the In0.1875Ga0.8125As0.5P0.5/Ga0.9375Al0.0625As interface on a (001) GaAs substrate was studied in HSE06+SOC, where its conduction band discontinuity ΔEc (positive if higher in Ga0.9375Al0.0625As) equals -0.061 eV, its valence band discontinuity ΔEv (positive if higher in In0.1875Ga0.8125As0.5P0.5) equals -0.159 eV, its calculated energy gap of In0.1875Ga0.8125As0.5P0.5 equals 1.594 eV and its calculated energy gap of Ga0.9375Al0.0625As equals 1.373 eV.

R-3c LaAlO3(01-12), distorted by relaxation, on Pnma SrRuO3(010) was studied in r²SCAN+rVV10 (remark: this method missed its lab check), where its out-of-plane static εr of the film equals 26.0.

Within dielectric-dependent PBE0, amorphous Ga0.6Al0.4O1.5 on InP (remark: a learned potential made the glass; this method failed its lab check) is found to have a calculated band gap of the dielectric of 5.384 eV.

Within r²SCAN+rVV10 with HSE06 band edges, MoTe2 (001) (P21/m) deposited on WS2 (0001) (P63/mmc) (remark: this method failed a lab check: a barrier's change between two metals on one substrate) is found to have a Schottky barrier Φn of 0.85 eV and a Schottky barrier Φp of 0.66 eV.

Ge in place of Si at the interface of CoSi2(110) on Si(110) (1.59×10¹⁴ per cm²) was studied in hybrid DFT (HSE06) (remark: an idealized interface; the same calculation in r2SCAN failed its lab check), where its electron injection barrier at the contact equals 0.45 eV and its ΦBp equals 0.70 eV.

Within r²SCAN+rVV10, the HfO2 (110) (Fm-3m)/NbFeSb (110) (F-43m) interface is found to have a work of interfacial separation of 1.87 J m⁻², a shortest interfacial contact distance of 1.99 Å and an interfacial dipole of -2.42 eV.

P6422 TaSi2(10-10) on Cmc21 Ag2GeS3(100) was studied in r²SCAN+rVV10, where its shortest interfacial contact distance equals 2.27 Å and its interfacial dipole equals -1.49 eV.

P4/nmm TaMoN(001) on I-42d CuInTe2(001) was studied in r²SCAN+rVV10, where its shortest interfacial contact distance equals 2.80 Å and its interfacial dipole equals -2.83 eV.

Within r²SCAN+rVV10 with HSE06 band edges, P-4m2 InGaSb2(100) [zincblende (110)] on Pmn21 AgCu2PS4(010) is found to have a valence band discontinuity ΔEv (positive if higher in InGaSb2) of 1.34 eV and a conduction band discontinuity ΔEc (positive if higher in InGaSb2) of -1.05 eV.

PbTiO3 (100) (P4mm) grown on ThOSe (001) (P4/nmm) was studied in r²SCAN+rVV10 with HSE06 band edges, where its valence band discontinuity ΔEv (positive if higher in PbTiO3) equals 0.88 eV and its conduction band discontinuity ΔEc (positive if higher in PbTiO3) equals 2.43 eV.

Cu (111) deposited on Ti-terminated CaTiO3 (010) was studied in r²SCAN+rVV10 (remark: this method failed a lab check: a work of adhesion's change between two substrates), where its work of separation (WoS) equals 1.16 J m⁻², its Wad (capped at 2γ_metal) equals 1.16 J m⁻² and its θc equals 112 deg.

amorphous Sc0.7Zr0.3O1.65 on GaN was studied in r²SCAN with hybrid band edges (remark: a learned potential made the glass; this method failed a lab check: barrier for electrons), where its electron injection barrier equals 1.584 eV.

Sn (100) deposited on Mo2C (101) was studied in r²SCAN+rVV10, where its metal–substrate distance equals 1.87 Å.

the N-terminated diamond (001)/YIn interface was studied in r²SCAN with HSE06 band edges (remark: this method failed its lab check), where its Schottky barrier Φn equals 3.35 eV and its Schottky barrier Φp equals 1.95 eV.

Y (0001) deposited on TaN-terminated Ta2N (10−11) was studied in r²SCAN+rVV10 (remark: this method failed its lab check), where its work of separation (WoS) equals 2.99 J m⁻², its Wad (capped at 2γ_metal) equals 2.42 J m⁻² and its θc equals 0 deg.

Within DFT (r2SCAN), O-for-N substitution at the TiN(111)/GaN(10-10) interface (3.03×10¹⁴ cm⁻²) (remark: the contact is strongly strained; the reference site may not be converged; a lone dopant may differ; an idealized interface; this method failed its lab check on Si and Ge) is found to have an energy to transfer the dopant from the GaN interior to the interface of -2.71 eV, an energy to transfer the dopant from the TiN interior to the interface of -1.68 eV and an impurity energy difference (TiN bulk minus GaN bulk) of -1.02 eV.